First-principles data

RPBE predicts that S on Ge's site next to S on Ge's site in diamond-cubic Ge (Fd-3m) (at the measured lattice, charge +2, D3d symmetry) has an average S–Ge bond length (3 bonds) for the second of the defect's two S atoms (64-site supercell, single k-point) of 2.387 Å and an average distance between one of the two defect S atoms and 3 neighboring Ge atoms (64-site supercell, single k-point) of 2.387 Å.